rigid-ion Morse (force field) run on Ba2ZrTiO6 (P4/mmm), -2% [110] uniaxial strain finished: energy relative to the unstrained cell = 3.861 meV/atom, uniaxial stress, positive in tension = -4.634 GPa
PBEsol run on hafnium(IV) oxide (Pca2_1), -0.75% (001) biaxial strain finished: energy relative to the unstrained cell = 2.042 meV/atom, mean in-plane stress, positive in tension = -3.759 GPa
r²SCAN run on Sn3Ge2SiN8 (Pm), +1% (001) biaxial strain finished: energy relative to the unstrained cell = 1.972 meV/atom, mean in-plane stress, positive in tension = 2.421 GPa
PET-OMAD-S (machine-learned potential) run on LiPd (P-6m2), -1.5% (10-10) biaxial strain finished: energy relative to the unstrained cell = 3.235 meV/atom, mean in-plane stress, positive in tension = -2.597 GPa